Calculated properties

the product complex of the gas-phase ligand exchange HfCl4 + Al(CH3)3 → Hf(CH3)Cl3 + Al(CH3)2Cl, singlet by ωB97X-D3(BJ) -> separation of the aluminum and chlorine atoms between which the reaction forms a bond 2.29 Å, Mayer bond order for the aluminum–chlorine bond established in the course of the reaction 0.61
gaseous AlCl2(NCO) by PBE0-D3(BJ) -> Al-L bond length (L bound through Cl) 2.067 Å, Al-L bond length (L bound through N) 1.741 Å, intrinsic atomic orbital partial charge on the central aluminum 1.18 e, atoms-in-molecules (AIM) charge of the central Al atom 2.45 e